{"compound": "Al3P2As", "space_group": "I-4m2", "system": "(100) surface, 5.9 Å film", "method": "HSE06@PBE", "calculated minimum direct band gap [eV]": 1.205}